Calculated properties

tetragonal Ga2SiSe (I-42d, #122), biaxially strained by -0.5% in the (100) plane; DFT (PBEsol); calculated smallest direct gap 0.990 eV